First-principles data

BEEF-vdW on rev-vdW-DF2 geometries predicts that an ordered monolayer of the carboxylic acid C3H6O2 (R-COOH → RCOO* + ½ H2, R = ethyl) on bare Ni(111) surface (4.81 × 10¹⁴ molecules/cm², 1 per cell) (remark: not checked against measurements; uncertain by about 0.2 μB) has a FM slab spin moment difference, coated minus uncoated of 0.2 μB per molecule.
rev-vdW-DF2 predicts that an ordered monolayer of the phosphonic acid C10H6F17O3P (R-PO(OH)2 → RPO3* + H2, R = 1H,1H,2H,2H-perfluorodecyl) on bare Co(0001) surface (2.72 × 10¹⁴ molecules/cm², 1 per cell) (remark: not checked against measurements; uncertain by about 0.2 μB) has a FM slab spin moment difference, coated minus uncoated of 0.1 μB per molecule.